Calculated properties

[a search for surface states (r²SCAN+rVV10)] proustite silver orthothioarsenite, face: (1 1 0), atoms: as cut: theoretical total in-gap energy width of surface states = 0.84 eV, theoretical band gap narrowing due to occupied surface states = 0.00 eV, theoretical in-gap extent of unoccupied surface states below the bulk CBM = 0.84 eV
[a search for surface states (r²SCAN)] ordered Ba0.5Sr0.5Mg2Sb2 (space group No. 164): theoretical total in-gap energy width of surface states = 0.00 eV, theoretical band gap narrowing due to occupied surface states = 0.00 eV, theoretical in-gap extent of unoccupied surface states below the bulk CBM = 0.00 eV